Formula	System	Method	Smallest of the three boron vibration frequencies in the rigid-lattice approximation [cm⁻¹]	Middle of the three vibrational frequencies of B (host atoms fixed) [cm⁻¹]	Highest of the three vibrational frequencies of B (host atoms fixed) [cm⁻¹]
subsurface interstitial B under the Al-terminated Al3Ta(110) surface	1.4 B atoms/nm², most stable site 2.15 to 5 Å deep	rev-vdW-DF2	540	755	787